MACE-MPA-0 (machine-learned potential) gives Al2Cd3Se6 in #146 a stiffness matrix element C44 of 13.06 GPa, a νH of 0.298, an aggregate compressional wave velocity VP of 3.322 km/s, a transverse elastic wave velocity in the polycrystal of 1.782 km/s and a θD from the mean sound velocity of 193.2 K.
DFT-PBEsol predicts that Au2Si in Fm-3m has a stiffness matrix element C44 of 31.87 GPa, a νH of 0.394, an aggregate compressional wave velocity VP of 3.705 km/s, a transverse elastic wave velocity in the polycrystal of 1.550 km/s and a θD from the mean sound velocity of 200.0 K.